DFT results

* HfO2 in non-crystalline form, reaction Hf-O + H2O → Hf-OH + H-O of one molecule with one Hf-O bond, at one 2.2 Å bond picked as typical, with the attacked Hf bonded to 6 O, and the leaving O to 4 Hf at angles of 99°, 102° and 105° to the bond: r²SCAN+rVV10 (remark: this method missed its lab check on reaction energies; a learned potential made the glass; other bonds change too; the search is unsure in glasses with a metal; the attacked bond doesn't fully break) reaction free energy (25 °C, 1 bar of each gas) 1.56 eV, reaction free energy (400 °C, 1 bar of each gas) 2.21 eV, reaction free energy (900 °C, 1 bar of each gas) 3.05 eV
* polar orthorhombic (Pca21) HfO2 with Al on 3.12% of the cation sites, Gd on 3.12% of the cation sites and compensating vacancies on 1.56% of the O sites, stress-free, one quasi-random Hf30AlGdO63 cell: DFT-HSE06 orientationally averaged static dielectric constant, clamped cell 21.2, ε_11^S (static, a = long axis) 18.1, constant-strain static dielectric constant, b-axis component 22.8, clamped static relative permittivity along the polar axis c 22.7
* Al(acac)(CH3)2 on the Mo(110) surface, acac: acetylacetonate: rev-vdW-DF2 (remark: this method missed its lab check; some starts fell apart, so it may be short-lived) chemisorption or physisorption energy (negative if bound) -2.98 eV, E_form using solid Al and CH4, H2O and H2 gases as references 1.69 eV
* Si2N2O in non-crystalline form, one Ar atom, at one cell's bottleneck, in a ring of 6 Si, 5 N and 1 O atoms, centred 1.82 Å from the nearest atom of the undisturbed glass, closest contact Ar to N 2.39 Å: r²SCAN+rVV10 (remark: a learned potential made the glass) jump length across the barrier 5.5 angstrom, max. net displacement of a matrix atom in the diffusion jump 0.6 angstrom, energy barrier for that single jump from its higher-energy side at coarser settings 1.33 eV, hopping barrier for that one jump from its deeper minimum, using coarser settings 3.75 eV
* aqueous half-reaction [Ru(NH3)5(H2O)]³⁺ + e⁻ ⇌ [Ru(NH3)5(H2O)]²⁺: r²SCAN-D4/SMD//B3LYP-D4 with no outer waters and a literature proton hydration energy (remark: the same calculation in ωB97M-V/SMD missed its lab check; the method's mean absolute error on like measurements is 0.26 V) standard reduction potential E° versus the standard hydrogen electrode -0.03 V
* Si(001) surface with a 2×1 surface unit cell and Cl termination, reaction H(g) + Cl* → HCl(g) (abstraction by a radical) at a surface Ge atom next to Si, 2.36 nm² cell: transition-state theory on HSE06-D3(BJ)//r²SCAN+rVV10 with a ωB97M-V cluster correction (remark: r2SCAN+rVV10 missed its lab check on barriers) common logarithm of the barrier-crossing frequency per free site, in s⁻¹, from the gas at 1 Torr and 400 °C 4.0, common logarithm of the barrier-crossing frequency per free site, in s⁻¹, from the gas at 1 Torr and 600 °C 4.5, common logarithm of the barrier-crossing frequency per free site, in s⁻¹, from the gas at 1 Torr and 800 °C 4.8, common logarithm of the barrier-crossing frequency per free site, in s⁻¹, from the gas at 1 Torr and 1000 °C 5.0
* gas-phase reaction Sc(N(CH3)2)3 → Sc(N(CH3)2)2(CH3N) + CH3: ωB97M(2)//PBE0-D3(BJ) (remark: not checked against measurements) ΔH_298K of reaction 343.0 kJ/mol
* clean a-Al2O3 surface, etch step HBr(g) → Br (on 1 Al) + H (on 1 O) (HBr splitting its H-Br bond, starting over Al and O), 1.11 nm² cell: r²SCAN+rVV10 (remark: one patch of a glass that a learned potential made) ΔZPE_ads (before reaction) 0.05 eV, change in zero-point energy from the separated reactants to the product 0.15 eV
* (111) surface of iridium with 25% of its fcc hollows occupied by oxygen in a 2×2 superstructure, surface Ir atom (bonded to 9 Ir, and to N of the adsorbate; 1.0 Å below the adsorbate-free surface's top heavy atom; one of 2 alike) beside intact adsorbed Ti(NMe2)4, coverage 0.98 per nm²: r²SCAN+rVV10 (remark: partly dissociated, with a bond stretched by over 18%) min. Ir-Ir bond distance 2.67 angstrom, maximum bond distance r_max(Ir–Ir) 2.85 angstrom, bond length between surface Ir and adsorbate N 2.18 angstrom
* the gas-phase dissociation SeCl(NEtMe) → SeCl + NEtMe: r²SCAN-D4//ωB97X-D3(BJ) (remark: not checked against measurements) bond strength (BDE, 0 K) 2.17 eV
* amorphous oxide with a metal composition of In:Ga:Zn = 2:1:1, In atom (bonded to 6 O at 2.10 to 2.65 Å), defect-free, quenched sample 6: LAK on r²SCAN geometries (remark: such values missed their lab check, which had only other elements; a learned potential made the glass) ¹¹⁵In NQCC (C_Q) 254 MHz
* aqueous scission of the silicon–oxygen bond in Si(OSiH3)3-OH (a molecular model for SiO2) by H3PO4 in the presence of H3O⁺, 3 further explicit waters, etchant at 1 mol/L, its parts already together, associative path: B3LYP-D4/C-PCM (remark: this method missed its lab check) Gibbs energy change at 25 °C on going from the structure at the foot of the ωB97M-V barrier to the one at its top 63.6 kJ/mol
* the reaction SiCl2F* → SiClF* + Cl* on Si-terminated C54-TiSi2(111): rev-vdW-DF2 (remark: not checked against measurements) energy change of the surface reaction, each species adsorbed on its own 0.14 eV
* gallium–palladium neutral-atom pair in isolation, lowest electronic state found: scalar-relativistic r²SCAN relative energy E_rel of the second-lowest vs. the lowest electronic configuration found at 1.1 Å 0.05 eV, relative energy E_rel of the second-lowest vs. the lowest electronic configuration found at 1.2 Å 0.60 eV, relative energy E_rel of the second-lowest vs. the lowest electronic configuration found at 1.3 Å 0.83 eV, relative energy E_rel of the second-lowest vs. the lowest electronic configuration found at 1.4 Å 0.99 eV
* amorphous oxide with a metal composition of In:Ga:Zn = 1:2:1, In atom (neighbours O at 2.05, 2.15, 2.16, 2.17, 2.31 and 2.42 Å; nearest metal Zn at 3.13 Å; 4.06 Å from the defect) at an O vacancy (charge +1; the missing O was bonded to 3 Ga; nearest metals Ga at 1.8 Å, Ga at 1.8 Å, Ga at 2.4 Å, Ga at 3.3 Å and Zn at 3.4 Å): DFT-r2SCAN (remark: not checked against measurements; a learned potential made the glass; this method's Ga and In couplings were 30 to 70% too small in two measured radicals; the isotropic part lacks core polarization; this form is never the stable one in HSE06) isotropic part of the ¹¹⁵In hyperfine tensor 18.5 MHz, A_min(¹¹⁵In) (hyperfine principal value of smallest magnitude) 17.2 MHz, middle eigenvalue of the In-115 hyperfine matrix (ordered by magnitude) 17.9 MHz, ¹¹⁵In hyperfine interaction along the principal axis of strongest coupling 20.3 MHz
* (Zn, Zr) co-doped layered hexagonal AlN with 25% Zn and 25% Zr on the cation sites, layers held flat, stress-free, one quasi-random Al24Zn12Zr12N48 cell: r²SCAN+rVV10 ECN(Al) 4.3, mean bond length around Al 1.958 angstrom, ECN(Zn) 4.1, mean bond length around Zn 2.079 angstrom, ECN(Zr) 4.6, mean bond length around Zr 2.107 angstrom
* near-interface N dangling bond with mixed back bonds (two Si, one Ga) for Si3N4 on polar-oriented Al0.25Ga0.75N, 1.4 Å into the amorphous Si3N4 from interface 1, the metal face, (0001), of Al0.25Ga0.75N against Si3N4, Fermi level at the VBM of Al0.25Ga0.75N, against H2 molecules: HISS (remark: one site in one model; not checked against measurements) E_form(q = 0) with respect to the H-passivated site 2.82 eV, E_form(q = -1) with respect to the H-passivated site 3.98 eV
* wurtzite AlN with Sc on 33.3% of the cation sites, (0001) film at +3% biaxial strain, one quasi-random Al32Sc16N48 cell, single domain: DFT-r2SCAN (remark: not checked against measurements) piezoelectric modulus e31 -0.67 C/m², piezoelectric modulus e15 -0.05 C/m², piezoelectric stress constant e31,f of a clamped thin film -3.82 C/m²
* gaseous Pd(allyl)(NH2), name: (allyl)(amido)palladium: ωB97M-V without VV10//ωB97X-D3(BJ) (remark: not checked against measurements) isotropic static electronic polarizability 12.8 Å3
* H loss from cyclo[C(CCH2)CHCH(O)CHCH]* to the surface, giving cyclo[C(CCH)CHCH(O)CHCH]* + H*, on Ru(10-11): rev-vdW-DF2 (remark: not checked against measurements) energy change of the surface reaction, each species adsorbed on its own -0.39 eV
* amorphous SiO2 slab bearing 4.1 OH per square nanometer of surface, band of the skeletal bend at N bonded to two C and Si (mixed with the skeletal bend at Si bonded to two C, N and O; one mode per cell) at the reacting site after the step O-H* + SiMe3(NMe2) → O-SiMe2(NMe2)* + CH4, 1.5 nm² cell: r²SCAN+rVV10 (remark: not checked against measurements; one small patch, and a learned potential made the glass; noisy force constants; the product may have lower forms; less sure, as it couples to atoms that were held) integrated IR absorption intensity per cell, polarised along the surface normal 7.4 km/mol
* reaction Cu(dmap)2* → Cu(dmap)* + dmap* on Cu(111), dmap: 1-dimethylamino-2-propoxide: RPBE//rev-vdW-DF2 (remark: this method puts whole depositions too far uphill) energy change of the surface reaction, each species adsorbed on its own -0.17 eV
* amorphous oxide of In and Ga in the atomic ratio 1:2, O atom (bonded to 3 Ga; 3.25 Å from the defect) at an O vacancy (charge 0; the missing O was bonded to 1 In and 2 Ga; nearest metals Ga at 1.6 Å, Ga at 1.7 Å, In at 2.2 Å, In at 3.3 Å and Ga at 3.5 Å): DFT-r2SCAN (remark: such values missed their lab check; a learned potential made the glass) NQCC C_Q for ¹⁷O 6.28 MHz, η_Q 0.22
* InGaZnO4 (space group P2/m), vacancy of Ga next to a vacancy of O, with its cations ordered, on the O site with 2 Ga + 2 Zn neighbours at a mean 2.03 Å, net spin 1 μB at charge +2 and 2 μB at charge +1, in a metastable form at charge +1: HISS (remark: one charge is never the lowest (negative U); such barriers missed their lab check, and real ones can be far lower) classical barrier to hole trapping by the defect in charge state +1, from configuration-coordinate curves 0.80 eV